DFT results

compound; symmetry; case; method; computed band gap [eV]; lab value
Zr2AgIn; Cmmm; with the lattice vectors of Zr2ZnIn; LDA; 0.00; -
Tl2S; P-3m1; -; HSE; 0.47; Tl2S (R-3): band gap 1.0 eV (approximate)